Computed values

Crystal, Theory, Hirshfeld partial charge on the Ta atom of the first product [e], r(C–Cl) for the bond formed in the second product [Å], Mayer bond order of the second product's new carbon–chlorine bond, net charge on C in the second product from Hirshfeld population analysis [e]
gas-phase abstraction pathway from TaCl5 + CH3 to TaCl4 + CH3Cl, ωB97X-D3(BJ), 0.54, 1.77, 0.97, -0.08